First-principles data

Y₂PtS [Cmcm], (010)-oriented surface, S termination above Y; r²SCAN; work function 2.58 eV